DFT results

| compound | symmetry | method | result |
|---|---|---|---|
| LaRhIn5 | P4/mmm | DFT (r2SCAN) | stiffness matrix element C11 136 GPa; stiffness matrix element C12 37.2 GPa; stiffness matrix element C13 45.2 GPa; stiffness matrix element C33 129 GPa; stiffness matrix element C44 38.6 GPa; stiffness matrix element C66 39.5 GPa |
| La6Mg5In | Cmmm | DFT (r2SCAN) | stiffness matrix element C11 75.8 GPa; stiffness matrix element C12 3.1 GPa; stiffness matrix element C13 30.0 GPa; stiffness matrix element C22 75.1 GPa; stiffness matrix element C23 30.5 GPa; stiffness matrix element C33 45.8 GPa |
| Rb4P2Se9 | C2/c | r2SCAN+rVV10 | stiffness matrix element C11 27.8 GPa; stiffness matrix element C12 12.0 GPa; stiffness matrix element C13 11.2 GPa; stiffness matrix element C22 25.1 GPa; stiffness matrix element C23 8.5 GPa; stiffness matrix element C33 30.7 GPa |
| La5Ag4In | P4/mmm | DFT (r2SCAN) | stiffness matrix element C11 70.7 GPa; stiffness matrix element C12 41.7 GPa; stiffness matrix element C13 47.6 GPa; stiffness matrix element C33 71.4 GPa; stiffness matrix element C44 24.0 GPa; stiffness matrix element C66 27.0 GPa |
| Ba7Ir6O19 | C2/m | DFT (r2SCAN) | stiffness matrix element C46 1.8 GPa |
| CsMn2P2 | I4/mmm | DFT (r2SCAN) | stiffness matrix element C11 78.8 GPa; stiffness matrix element C12 5.1 GPa; stiffness matrix element C13 17.6 GPa; stiffness matrix element C33 43.5 GPa; stiffness matrix element C44 18.9 GPa; stiffness matrix element C66 31.6 GPa |
| YMnFeSi2 | I-4m2 | DFT (r2SCAN) | stiffness matrix element C11 187 GPa; stiffness matrix element C12 69.7 GPa; stiffness matrix element C13 59.7 GPa; stiffness matrix element C33 211 GPa; stiffness matrix element C44 95.7 GPa; stiffness matrix element C66 95.2 GPa |
| MgMn3TiO8 | Cm | r2SCAN+U | stiffness matrix element C11 217 GPa; stiffness matrix element C12 86.9 GPa; stiffness matrix element C13 81.0 GPa; stiffness matrix element C22 226 GPa; stiffness matrix element C23 75.5 GPa; stiffness matrix element C33 252 GPa |
| Fe2TaSn | Fm-3m | DFT (r2SCAN) | stiffness matrix element C11 272 GPa; stiffness matrix element C12 116 GPa; stiffness matrix element C44 115 GPa |
| SrPtZnSi2 | I-4m2 | DFT (r2SCAN) | stiffness matrix element C11 173 GPa; stiffness matrix element C12 47.7 GPa; stiffness matrix element C13 73.5 GPa; stiffness matrix element C33 179 GPa; stiffness matrix element C44 67.3 GPa; stiffness matrix element C66 39.6 GPa |
| FeTeSe | P2/m | DFT (r2SCAN) | stiffness matrix element C11 95.1 GPa; stiffness matrix element C12 37.4 GPa; stiffness matrix element C13 29.5 GPa; stiffness matrix element C22 75.6 GPa; stiffness matrix element C23 29.7 GPa; stiffness matrix element C33 100 GPa |
| Y6CAs2 | P21/c | DFT (r2SCAN) | stiffness matrix element C46 -0.4 GPa |